1. ZrSiO4 (space group I41/amd), temperature: 300: Boltzmann equation in PET-MAD, on a structure that the potential relaxed and DFT didn't mean lattice thermal conductivity κ_L at room temperature (BTE, machine learning potential) 23.40 W/(m·K), κ_ph at room temperature along the most thermally conductive direction, from the BTE using a machine learning potential (MLP) 29.78 W/(m·K), lattice thermal conductivity along the least conductive direction at room temperature (BTE, machine-learned potential) 20.22 W/(m·K), highest-to-lowest directional ratio of lattice thermal conductivity κ_l at room temperature obtained by solving the BTE with a machine learning potential (MLP) 1.47, mean lattice contribution to the thermal conductivity at room temperature with all elements monoisotopic (Boltzmann equation, machine-learnt potential) 23.96 W/(m·K), phonon ⟨Γ/ω⟩ at room temperature (MLIP, BTE) 0.79 % [observed: thermal conductivity 5.02 W/(m K) (zircon, ceramic, 298 K)]
2. calcium manganese oxide (Ca2Mn3O8) (space group #12), temperature: 300: Boltzmann equation in PET-OMat, on a structure that the potential relaxed and DFT didn't mean lattice thermal conductivity κ_L at room temperature (BTE, machine learning potential) 13.39 W/(m·K), κ_ph at room temperature along the most thermally conductive direction, from the BTE using a machine learning potential (MLP) 16.05 W/(m·K), lattice thermal conductivity along the least conductive direction at room temperature (BTE, machine-learned potential) 8.99 W/(m·K), highest-to-lowest directional ratio of lattice thermal conductivity κ_l at room temperature obtained by solving the BTE with a machine learning potential (MLP) 1.78, mean lattice contribution to the thermal conductivity at room temperature with all elements monoisotopic (Boltzmann equation, machine-learnt potential) 13.49 W/(m·K), phonon ⟨Γ/ω⟩ at room temperature (MLIP, BTE) 0.92 %